DFT results

LiPtPb (F$\bar{4}$3m) | r²SCAN+rVV10 | ΔH$_f$: -0.35 eV per atom
NaGaTe2 (I4/mcm, #140) | r²SCAN+rVV10 | crystallographic density D$_x$: 5.10 g/cm3 | cohesive energy per atom: 3.00 eV per atom